{"compound": "trigonal Cd₅ZnS₅Te", "space_group": "P3m1, No. 156", "system": "neutral cadmium vacancy (V_Cd) (site 5 of 5), 36-atom simulation cell, with respect to the elemental phases", "method": "PBEsol", "formation enthalpy [eV]": 1.3}
{"compound": "α-CuP₂O₄H₄", "system": "neutral oxygen vacancy (V_O) (site 2 of 2), 44-atom simulation cell, with respect to the elemental phases", "method": "r2SCAN+D4", "remark": "doubtful: it includes the strain energy of another functional's geometry", "formation enthalpy [eV]": 3.7}
{"compound": "triclinic Sn₄Si₄C₅Ge₃", "space_group": "P1, No. 1", "system": "neutral antisite silicon on the carbon sublattice (Si_C) (site 3 of 5), 32-atom simulation cell, with respect to the elemental phases", "method": "r2SCAN", "remark": "doubtful: it includes the strain energy of another functional's geometry", "formation enthalpy [eV]": -0.5}
{"compound": "triclinic ordered GeS₀.₃₇₅Se₀.₆₂₅", "space_group": "P1, No. 1", "system": "neutral interstitial oxygen (Oᵢ), 32-atom simulation cell, with respect to the elemental phases", "method": "rVV10", "formation enthalpy [eV]": -0.8}
{"compound": "rhombohedral MnCr₂GeSe₆", "space_group": "R3, No. 146", "system": "neutral interstitial chromium (Crᵢ), 30-atom simulation cell, with respect to the elemental phases", "method": "r2SCAN+rVV10", "remark": "doubtful: it includes the strain energy of another functional's geometry", "formation enthalpy [eV]": -1.4}
{"compound": "rhombohedral Y₈Si₃PTe₄", "space_group": "R3̄m, No. 166", "system": "neutral tellurium vacancy (V_Te) (site 2 of 2), 32-atom simulation cell, with respect to the elemental phases", "method": "HSE06", "remark": "doubtful: it includes the strain energy of another functional's geometry", "formation enthalpy [eV]": 4.2}
{"compound": "rhombohedral La₃SO₃", "space_group": "R3̄, No. 148", "system": "neutral sulfur vacancy (V_S), 28-atom simulation cell, with respect to the elemental phases", "method": "r2SCAN", "formation enthalpy [eV]": 5.3}
{"compound": "cubic YRuZn₄", "space_group": "F4̄3m, No. 216", "system": "neutral yttrium vacancy (V_Y), 24-atom simulation cell, with respect to the elemental phases", "method": "MACE-MPA-0 (machine-learned potential)", "formation enthalpy [eV]": 3.3}